trigonal Al2 Pd1 Pt3 Y2 (P3m1, trigonal) by r2SCAN meta-GGA => stiffness coefficient c11 204 GPa, stiffness coefficient c12 120 GPa, stiffness coefficient c13 89.9 GPa, stiffness coefficient c33 175 GPa, stiffness coefficient c44 50.7 GPa, stiffness coefficient c14 0.1 GPa
monoclinic P5 Pr1 (P21/m, monoclinic) by r2SCAN meta-GGA => stiffness coefficient c44 33.6 GPa, stiffness coefficient c55 33.8 GPa, stiffness coefficient c66 39.2 GPa, stiffness coefficient c15 -21.4 GPa, stiffness coefficient c25 -3.9 GPa, stiffness coefficient c35 -12.4 GPa